Calculated properties

PBEsol+U run on AgCu2AsO4 in I-42m finished: calculated band gap E_g = 0.00 eV